Computed values

compound & symmetry & functional & remark & elastic tensor component C$_{11}$ [GPa] & elastic tensor component C$_{12}$ [GPa] & elastic tensor component C$_{13}$ [GPa] & elastic tensor component C$_{33}$ [GPa] & elastic tensor component C$_{44}$ [GPa] \\
\hline
Pb3HgSe2Te2 & R3m & PET-MAD-S 1.6 (machine-learned potential) & doubtful: the cell is unstable against strain in DFT & 40.61 & 55.23 & 33.76 & 61.97 & -11.65 \\
Ca$_2$HgP$_2$ & I4/mmm, #139 & SOGGA & - & 80.41 & 33.70 & 5.40 & 112.2 & -1.30 \\
Ca$_2$CuO$_2$F$_2$ & I4/mmm, #139 & HSE & doubtful: the cell is unstable against strain in DFT & 211.2 & 66.95 & 47.57 & 209.3 & -102.9 \\
SrVF$_6$ & R-3m, #166 & SevenNet-0 (machine-learned potential) & - & 51.63 & 70.05 & 37.58 & 96.54 & 2.52 \\